DFT results

With r²SCAN on r²SCAN+rVV10 geometries, we obtain for a surface W atom (bonded to H and 10 W; level with the adsorbate-free surface's top heavy atom; one of 3 alike) beside reacted SiH2 (split into Si (on W) and 2 × H (on W)) on bare W(110) slab (surface concentration Γ = 0.88 nm⁻²) (remark: other products may be lower) a Bader charge on W in the ground state of 0.12 e, a q_Bader(W) with the core hole (hole charge included) of -0.46 e and a range of initial-state W 4f7/2 core-level shifts among like atoms (max − min) of 0.10 eV.